At the r2SCAN+rVV10 level, the band of the skeletal bend at Si bonded to C and three O (the lower in wavenumber of 2 such; 2 modes per cell) at the reacting site after the step O-H* + SiPh(OMe)3 → O-SiPh(OMe)2* + MeOH on amorphous SiO2 with 4.1 OH per nm² (1.5 nm² cell) (remark: one small patch, and a learned potential made the glass; the product may have lower forms; less sure, as it couples to atoms that were held) shows a proportion of the band due to the named motion of 47 %.